Relaxed structures from a DFT study of Al on Zr's site near the interface of amorphous ZrO2 on amorphous Al2O3

They can include metastable forms and reference structures, such as a clean host or a free molecule. Learned potentials proposed many of the starting structures, and made any amorphous part.

A periodic cell (Al53O158Zr39, net moment 1 μB), relaxed in r2SCAN:
250
Lattice="11 0 0 0 11 0 0 0 23.5601" pbc="T T T"
O 0.684 4.51 0.128
Zr 0.003 6.56 0.137
Al 3.259 7.135 0.056
Zr 4.597 2.268 0.416
Zr 1.085 9.461 0.377
O 9.586 3.089 0.503
O 3.703 5.41 0.527
O 2.285 0.148 0.572
O 7.066 7.236 0.555
Zr 8.096 1.795 0.811
O 10.081 8.284 1.048
Zr 8.029 8.909 1.049
Zr 4.445 9.988 1.006
O 1.654 7.539 1.238
O 4.351 7.778 1.391
O 8.55 10.941 1.436
O 7.416 4.962 1.605
O 0.826 1.936 1.659
O 6.277 9.803 1.735
Zr 5.317 5.809 1.877
O 4.31 1.097 1.99
O 4.974 3.695 1.994
O 10.21 5.863 2.11
Zr 10.967 3.804 2.15
O 0.774 9.76 2.405
O 6.928 1.639 2.594
O 3.336 9.887 2.694
Zr 2.073 0.601 2.763
O 1.569 4.286 3.107
Zr 10.612 7.999 3.068
O 8.459 8.92 3.119
Zr 2.923 7.948 3.216
Zr 8.239 5.315 3.416
O 3.883 6.163 3.35
O 6.605 6.662 3.415
Zr 7.34 10.77 3.395
Zr 5.135 2.436 3.593
O 9.456 3.561 3.559
O 1.24 6.997 3.884
O 3.244 1.65 4.11
O 8.976 0.649 4.269
O 6.924 3.929 4.268
O 9.355 6.923 4.41
O 0.962 0.714 4.48
O 6.069 9.572 4.51
Zr 2.595 5.048 4.605
O 4.372 3.989 4.682
Zr 7.427 7.94 4.909
Zr 8.321 2.478 5.03
O 10.929 8.921 4.965
O 6.408 1.475 5.149
O 3.382 8.411 5.123
Zr 10.386 10.786 5.54
O 1.85 3.417 5.699
O 8.537 9.505 5.739
O 7.475 5.984 5.798
Zr 2.301 1.385 5.98
Zr 5.731 4.822 6.04
Zr 10.844 7.148 6.116
O 4.122 0.352 6.163
O 1.559 5.96 6.216
Zr 4.697 9.387 6.216
O 10.027 1.93 6.268
O 10.155 5.152 6.304
O 4.14 6.009 6.497
O 6.456 8.312 6.71
O 7.772 3.401 6.759
O 1.266 10.832 6.802
O 4.786 3.272 7.165
Zr 0.713 4.146 7.213
Zr 5.677 1.396 7.278
O 1.038 8.096 7.536
O 7.742 0.806 7.58
Zr 8.45 5.204 7.579
Zr 7.761 9.708 7.601
O 9.887 10.502 7.593
O 9.39 7.264 7.712
Zr 2.833 6.94 7.799
O 1.378 2.282 7.908
O 5.768 10.402 7.969
O 6.395 5.201 8.05
O 3.737 8.764 8.065
Zr 9.492 1.649 8.219
O 10.027 3.734 8.465
Zr 0.663 9.884 8.494
O 3.808 1.008 8.619
O 1.567 5.394 8.6
O 6.039 2.282 9.105
Zr 5.059 4.086 9.095
O 4.116 6.007 9.475
O 8.381 9.241 9.48
O 8.611 5.562 9.626
O 10.691 0.738 9.696
Zr 2.255 1.8 9.678
Zr 4.307 10.266 9.664
O 2.108 10.439 9.797
O 3.203 3.609 9.938
Zr 9.483 7.434 9.912
O 8.559 2.425 9.992
O 0.041 8.72 10.133
O 5.798 8.626 10.24
O 2.297 7.403 10.259
Zr 9.681 4.071 10.621
Zr 2.077 5.347 10.572
O 5.982 0.132 10.708
O 0.772 3.69 10.654
Zr 6.831 1.963 10.926
O 5.885 3.901 11.015
Zr 4.485 7.295 11.032
O 10.704 6.05 11.081
O 3.694 1.047 11.245
Zr 7.321 9.619 11.198
Al 10.234 0.692 11.432
O 3.642 9.134 11.431
O 1.544 1.418 11.611
O 8.498 7.866 11.619
Zr 1.557 9.012 11.583
O 8.408 0.461 11.853
O 10.284 2.303 12.215
O 8.359 4.359 12.18
O 3.306 5.937 12.198
O 6.234 6.538 12.166
Al 0.91 3.018 12.33
Al 6.621 4.816 12.28
O 10.948 10.325 12.312
Al 2.864 1.141 12.861
Al 10.813 6.247 12.868
O 6.644 2.108 12.954
O 1.164 7.439 12.977
O 0.661 4.679 13.146
Al 7.588 7.354 13.129
O 7.013 9.132 13.167
O 2.154 10.444 13.391
O 2.304 2.848 13.474
Al 8.24 1.271 13.612
O 9.152 6.29 13.668
O 4.318 0.629 13.792
Al 2.823 6.601 13.801
O 6.697 4.617 14.043
O 3.613 8.189 14.117
Al 0.339 10.679 14.071
Al 8.485 4.535 14.177
Al 5.679 1.561 14.331
O 9.62 0.423 14.429
O 8.796 2.795 14.447
Al 3.631 10.008 14.421
O 4.447 5.869 14.643
O 7.015 0.471 14.744
Al 1.569 4.055 14.786
O 6.827 7.327 14.895
Al 6.894 9.712 14.855
O 0.877 1.227 14.993
Al 10.281 2.132 15.232
O 1.987 5.807 15.196
Al 4.959 7.54 15.178
Al 5.458 4.615 15.295
O 0.025 9.531 15.341
O 5.219 9.48 15.438
O 5.268 2.815 15.536
O 10.89 3.857 15.497
O 8.308 9.194 15.782
O 3.101 10.815 15.923
O 8.472 5.168 15.966
O 2.425 3.177 16.125
Al 8.235 7.372 16.102
Al 2.207 1.337 16.185
Al 9.447 10.545 16.303
O 9.989 7.073 16.404
Al 10.269 5.194 16.615
O 9.876 1.351 16.743
Al 0.077 8.449 16.693
O 4.324 7.345 16.827
O 5.88 4.887 17.048
Al 2.292 6.244 16.959
Al 4.349 10.322 17.177
Al 5.537 2.406 17.318
O 1.649 7.899 17.332
O 5.303 0.739 17.501
O 7.281 2.852 17.53
Al 7.668 4.656 17.503
O 0.751 5.496 17.52
O 8.027 0.023 17.707
O 7.348 7.175 17.654
O 10.357 9.765 17.709
Al 8.559 1.674 17.801
O 2.466 1.542 17.901
Al 2.532 3.381 17.933
O 3.207 5.159 18.038
Al 5.602 7.633 17.987
O 9.6 4.399 18.13
O 5.539 9.353 18.174
O 2.966 10.075 18.367
O 4.415 3.157 18.571
Al 4.912 4.974 18.617
Al 6.898 10.289 18.814
Al 2.122 8.662 18.857
O 1.162 3.54 19.12
Al 0.157 5.041 19.198
O 7.6 5.131 19.241
O 5.289 6.589 19.342
Al 10.653 10.401 19.341
Al 2.658 0.508 19.42
O 9.115 2.096 19.384
Al 7.988 6.986 19.437
O 0.833 0.634 19.717
O 9.709 6.886 19.651
O 7.642 8.883 19.655
Al 8.801 3.875 19.805
O 0.641 8.998 19.778
O 1.111 6.257 20.136
O 6.681 0.442 20.248
O 3.026 7.935 20.154
Al 0.967 2.301 20.372
O 5.326 4.444 20.444
O 2.725 1.999 20.451
O 9.429 10.796 20.541
Al 3.954 3.216 20.554
Al 10.992 7.572 20.573
Al 8.227 1.3 20.732
O 10.256 4.274 20.744
O 3.723 10.642 20.737
Al 2.674 6.317 20.982
O 7.829 3.081 21.103
Al 5.691 6.101 21.165
O 7.23 6.991 21.151
O 2.956 4.529 21.321
Al 5.247 0.301 21.422
Al 7.219 8.733 21.36
Al 3.936 8.894 21.369
O 5.041 2.236 21.581
O 5.634 9.385 21.7
Al 6.341 3.487 21.845
O 4.292 6.964 21.925
O 0.402 2.401 22.081
O 0.039 8.081 22.285
Al 9.5 10.617 22.286
O 8.418 0.99 22.492
Al 10.305 3.851 22.539
O 6.341 5.097 22.597
O 1.913 6.349 22.629
O 8.372 9.286 22.581
O 9.366 5.504 22.948
O 3.072 8.935 23.024
Al 2.448 4.549 23.088
O 0.014 10.956 23.081
O 5.063 0.374 23.212
O 2.713 2.776 23.421
Al 1.224 1.529 23.481
O 6.543 2.72 23.506
Al 7.706 5.698 23.541

A periodic cell (Al53O158Zr39, charge +1), relaxed in r2SCAN:
250
Lattice="11 0 0 0 11 0 0 0 23.5601" pbc="T T T"
Al 3.276 7.131 0.048
O 0.693 4.507 0.126
Zr 0.018 6.554 0.137
Zr 4.607 2.261 0.402
Zr 1.1 9.455 0.351
O 9.592 3.095 0.498
O 3.718 5.408 0.525
O 7.074 7.229 0.549
O 2.299 0.147 0.557
Zr 8.105 1.803 0.798
O 10.092 8.278 1.044
Zr 8.041 8.895 1.037
Zr 4.462 9.986 0.994
O 1.667 7.542 1.234
O 4.365 7.776 1.383
O 8.553 10.944 1.434
O 0.828 1.927 1.646
O 7.432 4.957 1.589
O 6.291 9.789 1.725
Zr 5.337 5.806 1.859
O 4.34 1.09 1.979
O 4.988 3.693 1.984
Zr 10.979 3.795 2.14
O 10.211 5.857 2.11
O 0.786 9.765 2.386
O 6.96 1.659 2.604
Zr 2.069 0.584 2.734
O 3.352 9.887 2.684
O 1.595 4.295 3.064
Zr 10.636 8.007 3.056
O 8.479 8.929 3.114
Zr 2.947 7.946 3.191
O 3.915 6.166 3.345
Zr 8.265 5.322 3.386
O 6.636 6.672 3.397
Zr 7.367 10.778 3.353
Zr 5.141 2.437 3.575
O 9.469 3.561 3.56
O 1.266 7 3.856
O 3.248 1.633 4.083
O 8.967 0.647 4.301
O 6.934 3.949 4.258
O 9.37 6.934 4.406
O 0.946 0.715 4.453
O 6.091 9.607 4.501
Zr 2.599 5.063 4.571
O 4.367 3.976 4.676
Zr 7.438 7.945 4.892
Zr 8.32 2.492 5.024
O 10.96 8.933 4.952
O 3.404 8.416 5.113
O 6.393 1.514 5.167
Zr 10.394 10.784 5.543
O 1.818 3.437 5.648
O 7.463 6.008 5.806
O 8.584 9.47 5.759
Zr 2.284 1.412 5.916
Zr 5.738 4.805 6.021
Zr 10.82 7.171 6.111
O 4.098 0.394 6.22
O 1.536 5.972 6.182
Zr 4.718 9.427 6.162
O 10.037 1.962 6.276
O 10.127 5.176 6.3
O 4.123 5.992 6.468
O 7.747 3.425 6.749
O 6.453 8.334 6.688
O 1.274 10.86 6.798
O 4.779 3.273 7.17
Zr 0.69 4.168 7.164
Zr 5.709 1.422 7.271
O 1.051 8.108 7.513
O 7.768 0.806 7.56
Zr 8.424 5.228 7.57
Zr 7.775 9.704 7.594
O 9.91 10.514 7.617
Zr 2.839 6.933 7.737
O 9.378 7.296 7.722
O 1.409 2.31 7.853
O 5.781 10.414 7.946
O 6.373 5.22 8.044
O 3.745 8.771 8.025
Zr 9.509 1.651 8.218
O 10.028 3.741 8.464
Zr 0.695 9.88 8.478
O 1.542 5.424 8.562
O 3.876 1.042 8.77
O 6.117 2.32 9.081
Zr 5.059 4.086 9.091
O 4.098 6.016 9.474
O 8.371 9.287 9.497
Zr 2.216 1.806 9.599
O 8.6 5.579 9.62
Zr 4.315 10.179 9.57
O 10.78 0.792 9.708
O 2.141 10.462 9.788
O 3.175 3.621 9.862
Zr 9.475 7.468 9.914
O 8.608 2.388 10.032
O 0.045 8.741 10.122
O 5.789 8.596 10.202
O 2.3 7.43 10.272
Zr 2.087 5.364 10.516
Zr 9.67 4.109 10.592
O 5.909 0.142 10.722
O 0.777 3.716 10.681
Zr 6.832 1.951 10.923
O 5.859 3.874 11.027
O 10.683 6.077 11.072
Zr 4.471 7.29 11.051
Zr 7.263 9.621 11.193
Al 10.173 0.672 11.409
O 3.661 9.159 11.421
O 3.218 1.34 11.52
O 1.69 1.443 11.644
O 8.471 7.882 11.613
Zr 1.571 9.014 11.581
O 8.386 0.451 11.855
O 8.354 4.334 12.161
O 3.273 5.922 12.191
O 6.22 6.521 12.158
O 10.408 2.216 12.251
Al 6.612 4.798 12.277
O 10.963 10.342 12.283
Al 0.897 3.132 12.372
Al 10.781 6.287 12.861
O 6.622 2.08 12.956
O 1.145 7.464 12.977
Al 7.566 7.351 13.122
O 0.585 4.726 13.19
O 6.974 9.127 13.162
Al 2.708 1.188 13.251
O 2.128 10.412 13.443
O 2.239 2.936 13.549
Al 8.217 1.25 13.622
O 9.115 6.301 13.654
Al 2.81 6.578 13.803
O 4.272 0.643 13.881
O 6.697 4.605 14.038
O 3.607 8.164 14.109
Al 0.296 10.629 14.062
Al 8.484 4.529 14.173
O 9.621 0.415 14.419
Al 5.673 1.553 14.353
O 8.798 2.782 14.42
Al 3.618 9.965 14.463
O 4.438 5.847 14.637
O 7.003 0.45 14.75
O 0.938 1.197 14.931
Al 1.536 4.079 14.862
O 6.809 7.322 14.892
Al 6.875 9.688 14.861
Al 10.285 2.108 15.195
O 1.984 5.811 15.218
Al 4.948 7.516 15.181
Al 5.461 4.607 15.297
O 5.198 9.463 15.441
O 10.992 9.516 15.359
O 5.265 2.816 15.542
O 10.869 3.83 15.52
O 8.295 9.177 15.781
O 8.467 5.163 15.958
O 3.062 10.777 15.962
Al 8.229 7.351 16.093
O 2.389 3.141 16.166
Al 2.17 1.296 16.261
Al 9.433 10.518 16.329
O 9.985 7.059 16.403
Al 10.262 5.186 16.626
O 9.916 1.331 16.724
Al 0.07 8.43 16.712
O 4.315 7.327 16.831
Al 2.303 6.246 16.983
O 5.88 4.875 17.051
Al 4.343 10.315 17.203
Al 5.546 2.401 17.322
O 1.649 7.897 17.344
O 5.305 0.733 17.476
O 7.296 2.841 17.517
Al 7.667 4.649 17.503
O 0.752 5.49 17.523
O 7.348 7.158 17.648
O 8.044 0.026 17.689
O 10.354 9.747 17.727
Al 8.594 1.679 17.785
O 2.469 1.524 17.951
Al 2.539 3.368 17.963
Al 5.604 7.622 17.987
O 9.595 4.388 18.127
O 3.21 5.147 18.053
O 5.552 9.346 18.168
O 2.975 10.066 18.399
O 4.421 3.144 18.579
Al 4.918 4.964 18.626
Al 6.919 10.28 18.802
Al 2.123 8.653 18.872
O 1.16 3.534 19.129
Al 0.159 5.039 19.205
O 7.6 5.122 19.24
O 5.294 6.583 19.344
O 9.132 2.088 19.376
Al 7.999 6.974 19.43
Al 10.658 10.388 19.356
Al 2.662 0.492 19.466
O 9.722 6.867 19.64
O 7.662 8.873 19.643
O 0.836 0.62 19.743
Al 8.805 3.867 19.8
O 0.646 8.989 19.792
O 1.121 6.25 20.138
O 6.691 0.435 20.232
O 3.037 7.926 20.159
Al 0.965 2.294 20.378
O 5.332 4.437 20.446
O 2.723 1.995 20.478
O 9.426 10.789 20.54
Al 3.958 3.207 20.564
Al 10.996 7.558 20.576
Al 8.235 1.294 20.722
O 10.256 4.272 20.741
O 3.733 10.635 20.756
Al 2.683 6.31 20.982
O 7.833 3.07 21.092
O 7.244 6.986 21.145
Al 5.702 6.097 21.162
O 2.966 4.526 21.324
Al 7.237 8.728 21.349
Al 5.268 0.291 21.418
Al 3.954 8.883 21.369
O 5.053 2.227 21.58
O 5.652 9.378 21.69
Al 6.349 3.484 21.837
O 4.307 6.961 21.927
O 0.401 2.401 22.082
O 0.053 8.075 22.286
Al 9.506 10.617 22.285
O 8.421 0.988 22.487
Al 10.313 3.853 22.533
O 6.352 5.094 22.59
O 1.926 6.345 22.63
O 8.385 9.28 22.577
O 9.381 5.507 22.94
O 3.086 8.931 23.019
Al 2.459 4.546 23.091
O 0.023 10.953 23.072
O 5.092 0.368 23.207
O 2.721 2.773 23.42
Al 1.233 1.527 23.469
O 6.553 2.724 23.502
Al 7.72 5.696 23.524

A periodic cell (Al53O158Zr39, charge +1), relaxed in r2SCAN:
250
Lattice="11 0 0 0 11 0 0 0 23.5601" pbc="T T T"
Al 3.293 7.119 0.015
O 0.714 4.492 0.099
Zr 0.046 6.535 0.124
Zr 1.125 9.445 0.331
Zr 4.618 2.287 0.412
O 2.332 0.141 0.535
O 9.619 3.085 0.482
O 3.736 5.396 0.5
O 7.101 7.201 0.565
Zr 8.116 1.827 0.81
Zr 4.479 9.983 0.937
O 10.114 8.257 1.057
Zr 8.07 8.861 1.054
O 1.703 7.538 1.18
O 4.39 7.773 1.342
O 8.556 10.947 1.428
O 0.851 1.907 1.639
O 7.47 4.927 1.596
O 6.3 9.766 1.7
Zr 5.36 5.802 1.84
O 4.375 1.121 1.987
O 5.017 3.714 1.986
Zr 10.994 3.778 2.129
O 10.272 5.828 2.091
O 0.852 9.737 2.363
O 3.415 9.907 2.643
Zr 2.1 0.573 2.725
O 7.021 1.706 2.653
O 1.63 4.276 3.009
Zr 10.713 7.936 3.046
Zr 3.014 7.96 3.138
O 8.475 8.933 3.135
O 3.966 6.179 3.334
Zr 7.353 10.779 3.292
Zr 8.266 5.285 3.414
O 6.653 6.648 3.392
Zr 5.129 2.473 3.604
O 9.47 3.516 3.554
O 1.378 6.938 3.735
O 3.257 1.625 4.102
O 6.945 3.947 4.33
O 8.888 0.521 4.441
O 0.95 0.697 4.428
O 9.398 6.887 4.358
Zr 2.536 5.136 4.531
O 6.181 9.662 4.555
O 4.326 4.012 4.665
Zr 7.445 7.934 4.882
O 0.071 8.891 4.876
Zr 8.311 2.446 5.028
O 3.455 8.476 5.054
O 6.323 1.572 5.19
Zr 10.467 10.714 5.527
O 1.763 3.504 5.59
O 7.456 6.002 5.815
Zr 2.248 1.471 5.919
O 8.815 9.108 5.911
Zr 5.637 4.906 6.015
O 10.147 1.976 6.202
O 1.439 6.067 6.158
Zr 10.631 7.25 6.193
Zr 4.708 9.455 6.189
O 4.044 0.43 6.316
O 10.079 5.22 6.336
O 4.04 6.055 6.438
O 6.436 8.351 6.68
O 7.949 3.289 6.849
O 1.258 10.891 6.802
Zr 0.691 4.218 7.15
O 4.774 3.293 7.157
Zr 5.704 1.433 7.254
O 7.752 0.759 7.374
O 0.961 8.185 7.513
Zr 8.401 5.19 7.617
Zr 7.79 9.687 7.599
O 9.882 10.581 7.6
Zr 2.725 6.999 7.713
O 1.544 2.409 7.827
O 9.313 7.238 7.832
O 6.347 5.198 7.99
O 3.718 8.8 7.994
O 5.779 10.433 7.97
Zr 9.443 1.737 8.053
O 10.047 3.765 8.5
O 1.579 5.438 8.542
Zr 0.641 9.97 8.522
O 3.918 1.102 8.995
O 6.24 2.361 9.025
Zr 5.045 4.068 9.093
O 10.88 0.963 9.548
O 4.131 6.008 9.492
O 8.367 9.336 9.498
Zr 4.307 10.171 9.571
Zr 2.156 1.815 9.664
O 8.536 5.529 9.661
O 2.14 10.482 9.797
O 3.221 3.614 9.934
Zr 9.433 7.433 9.949
O 8.713 2.223 10.096
O 0.024 8.708 10.071
O 2.313 7.444 10.234
O 5.784 8.614 10.198
Zr 2.163 5.366 10.504
O 0.828 3.778 10.633
Zr 9.716 4.118 10.644
O 5.887 0.151 10.742
Zr 6.816 1.937 10.905
O 5.864 3.858 11.01
Al 9.949 1.032 11.132
O 10.624 6.086 11.094
Zr 4.474 7.307 11.06
Zr 7.257 9.636 11.202
O 3.643 9.175 11.437
O 8.38 7.859 11.586
Zr 1.512 9.008 11.556
O 1.913 1.604 11.686
O 0.052 10.688 11.808
O 8.333 0.471 11.851
O 10.341 2.443 12.117
O 8.329 4.357 12.177
O 3.3 5.924 12.183
O 6.184 6.516 12.17
Al 0.973 3.126 12.311
Al 6.587 4.793 12.273
O 10.655 9.552 12.662
O 6.579 2.106 12.929
Al 10.781 6.277 12.881
O 1.194 7.382 12.98
Al 7.533 7.349 13.122
O 0.565 4.716 13.181
O 6.964 9.13 13.166
Al 2.471 1.212 13.31
O 2.003 10.368 13.435
Al 8.179 1.276 13.604
O 2.245 3.01 13.604
O 4.153 0.673 13.685
O 9.097 6.329 13.665
Al 2.771 6.585 13.783
O 6.663 4.61 14.039
O 3.593 8.171 14.096
Al 0.229 10.56 14.125
O 9.701 0.537 14.206
Al 8.454 4.536 14.157
Al 5.582 1.536 14.27
O 8.745 2.796 14.434
Al 3.576 9.981 14.384
O 4.405 5.845 14.644
O 6.951 0.457 14.701
O 0.995 1.198 14.867
Al 1.503 4.105 14.859
O 6.782 7.335 14.893
Al 6.858 9.693 14.858
Al 10.261 2.09 15.131
O 1.958 5.829 15.225
Al 4.919 7.514 15.17
Al 5.417 4.584 15.281
O 5.168 9.495 15.417
O 5.218 2.777 15.515
O 10.842 3.808 15.517
O 10.909 9.623 15.551
O 8.263 9.187 15.809
O 3.105 10.844 15.899
O 8.451 5.181 15.952
Al 8.214 7.328 16.075
Al 2.188 1.336 16.244
O 2.361 3.172 16.183
O 9.974 7.054 16.4
Al 9.392 10.443 16.52
Al 10.251 5.172 16.618
O 9.88 1.261 16.654
O 4.304 7.334 16.827
Al 0.035 8.406 16.804
O 5.863 4.853 17.033
Al 2.294 6.242 16.981
Al 4.361 10.312 17.148
Al 5.546 2.39 17.298
O 1.635 7.89 17.364
O 5.325 0.72 17.509
O 7.296 2.838 17.491
Al 7.653 4.65 17.489
O 0.741 5.481 17.517
O 7.346 7.151 17.641
O 8.039 0.034 17.724
Al 8.603 1.691 17.763
O 2.482 1.526 17.936
O 10.277 9.647 17.884
Al 2.543 3.374 17.966
Al 5.604 7.616 17.975
O 9.593 4.365 18.113
O 3.206 5.155 18.066
O 5.551 9.338 18.141
O 2.981 10.066 18.346
O 4.426 3.143 18.567
Al 4.921 4.959 18.617
Al 6.881 10.293 18.81
Al 2.156 8.654 18.869
O 1.166 3.522 19.13
Al 0.169 5.025 19.198
O 7.612 5.123 19.228
O 5.312 6.573 19.332
Al 2.691 0.483 19.434
O 9.138 2.078 19.361
Al 8.005 6.986 19.42
Al 10.685 10.361 19.446
O 9.733 6.895 19.627
O 7.643 8.887 19.644
O 0.862 0.61 19.733
Al 8.811 3.863 19.786
O 0.716 8.988 19.851
O 1.134 6.242 20.12
O 3.085 7.906 20.126
O 6.7 0.438 20.243
Al 0.997 2.277 20.373
O 5.355 4.431 20.436
O 2.752 1.979 20.461
Al 3.983 3.197 20.547
Al 0.016 7.546 20.578
O 9.443 10.795 20.59
Al 8.25 1.29 20.725
O 10.261 4.278 20.726
O 3.768 10.62 20.717
Al 2.707 6.294 20.95
O 7.852 3.067 21.085
O 7.261 6.99 21.138
Al 5.728 6.089 21.151
O 2.984 4.512 21.297
Al 3.982 8.87 21.346
Al 5.279 0.301 21.418
Al 7.248 8.731 21.356
O 5.072 2.228 21.573
O 5.664 9.38 21.72
Al 6.367 3.481 21.83
O 4.33 6.951 21.91
O 0.416 2.389 22.066
O 0.056 8.061 22.287
Al 9.493 10.632 22.337
O 8.409 1 22.501
Al 10.332 3.846 22.515
O 6.378 5.091 22.584
O 1.946 6.331 22.596
O 8.389 9.274 22.598
O 9.401 5.494 22.932
O 3.103 8.927 22.983
Al 2.475 4.537 23.065
O 0.029 10.955 23.091
O 5.109 0.395 23.202
O 2.734 2.767 23.404
Al 1.251 1.519 23.462
O 6.566 2.734 23.505
Al 7.749 5.67 23.533
